formula, case, theory, remark, E_initial (ref. neutral site + isolated H atom) [eV]
regular Si-O bond near the interface of SiO2-covered GaN(1-100), "1.3 Å into the amorphous SiO2 from interface 1, total charge 0, reaction: among the atoms of Si-O + a free H atom, a step that forms O-H", HSE06, one path at one site in one model; not checked against measurements, 0.15